C on Si's site next to interstitial F in diamond cubic Si [Fd-3m] (charge -1, Cs but nearly C2v symmetry, local vibrational mode: the highest of 3) was studied in DFT-r2SCAN, where its isotope shift of the harmonic wavenumber (¹³C in place of ¹²C at the defect's C) equals -22.1 cm-1.